Computed values

DFT-r2SCAN run on Fe5Sn [C2/m], (001) surface finished: work function Φ = 4.5 eV